Formula, Symmetry, Theory, Remark, Maximum zone-center phonon frequency (no LO-TO splitting) [1/cm]
hexagonal Ni7Fe, No. 187, PBEsol, without LO-TO splitting, 307